Q: What does HSE06 give for HgZnSeTe in R3m?
A: The ΔE<sub>f</sub> is -0.45 eV atom⁻¹.

As measured, Al0.5In0.5N (alloy, wurtzite, P63mc) has an optical gap of 2.56 eV (film, sputtered on sapphire, degenerate n-type 10^20-10^21 cm-3, Burstein-Moss shifted).
Task: estimate the HSE06 result for InAlN2 in Pmc21 (-2.4% biaxial strain in the (010) plane, other dimensions held).
Answer: calculated band gap 2.74 eV

Task: estimate the HSE06+BSE result for Rb<sub>2</sub>KTlBr<sub>4</sub> in P2/m.
Answer: BSE refractive index at 589 nm 1.999

Task: estimate the PBEsol result for Ti4SeS in P-6m2 (on the lattice of Hf4SeS) (remark: doubtful).
Answer: intrinsic resistivity at 300 K 149.8 μΩ cm

Q: What does optB86b-vdW give for TiMoS<sub>3</sub>Se in Cm (constrained to the TiZrS<sub>3</sub>Se lattice)?
A: The net magnetization is 0.30 Bohr magnetons per atom.

Q: What does PBEsol give for rock salt tin arsenide (1 GPa)?
A: The calculated band gap is 0.00 eV.

Task: estimate the PBEsol result for Nb<sub>2</sub>NiPt<sub>3</sub> in C2.
Answer: average nearest-neighbor distance around Pt (CN = 12) 2.764 Å and average nearest-neighbor distance around Ni (CN = 12) 2.759 Å

Task: estimate the r2SCAN result for La2IrTe in R-3m.
Answer: electronic DOS in a window of about ±0.2 eV centered on the Fermi energy 0.649 states/eV per atom and average Fermi velocity 4.158 10⁵ m/s

Task: estimate the HSE06 result for InGa5As3Sb3 in P3m1.
Answer: V/N 26.7 Å3/atom

Q: What does LDA give for ordered NaSe<sub>0.5</sub>S<sub>0.5</sub> in P6<sub>3</sub>mc?
A: The ΔE<sub>f</sub> is -0.86 eV atom⁻¹.

Q: What does PBEsol give for Mo<sub>2</sub>Cr<sub>3</sub>Fe in R-3m?
A: The electronic DOS in a window of about ±0.2 eV centered on the Fermi energy is 1.459 states/eV per atom, the G<sub>VRH</sub> is 92.83 GPa, the modulus of elasticity (Hill average) is 251.3 GPa, the elastic stiffness constant C<sub>11</sub> is 431.0 GPa, the elastic stiffness constant C<sub>12</sub> is 219.3 GPa and the elastic stiffness constant C<sub>13</sub> is 205.0 GPa.

Q: What does r²SCAN+SOC give for HfTiC2 in Pmmn?
A: The electronic DOS in a window of about ±0.2 eV centered on the Fermi energy is 0.129 states/eV per atom.